First-principles data

Task: estimate the r²SCAN+rVV10 result for Cp2Ru on the bare (110) surface of IrO2 (associative (non-dissociative) adsorption at 0.83 nm⁻²) (remark: partly dissociated, with a bond stretched by over 18%; distant slab atoms move, so it may depend on the cell's size; the thin slab distorts).
Answer: largest Δr(C–H) upon adsorption 0.023 angstrom